DFT results

1. aniline adsorbed on AlN(10-10), with one OH on each top Al and one H on each top N, coverage 1.08 per nm², intact: r2SCAN+rVV10 (remark: not checked against measurements; the surface is metastable, as it has a lower form) energy of adsorption, negative when adsorption is favorable -0.72 eV
2. gas-phase silylation reaction CoCl2 + SiH2Cl2 → Co(SiHCl2)Cl + HCl: PW6B95-D3(BJ)//ωB97X-D3(BJ) (remark: not checked against measurements; the saddle lies below the separated products) transition-state enthalpy relative to the free reactants at 298 K for the quartet pathway 124.3 kJ mol⁻¹
3. O2 interstitial in amorphous Ga-Zn oxide with a cation ratio of Ga:Zn = 1:1, located by a void, where at net charge 0 it sits as triplet molecular O2, one end forming a 2.36 Å Zn–O bond and the other O free of metal bonds, electron chemical potential at the CBM, referred to gaseous O2: HSE06 (relaxed in HSE06) (remark: a learned potential made the glass; not checked against measurements, and a related check on crystals missed; without dispersion; one site in one model) formation energy at charge 0 0.86 eV, formation energy at charge -1 -0.21 eV, formation energy at charge -2 -1.04 eV
4. a single Au adatom on Ru(0001) under 1.5% of biaxial tension: r2SCAN+rVV10 (remark: not checked against measurements; the program warned about an electronic state) adatom migration barrier for hopping in the most favourable direction 0.117 eV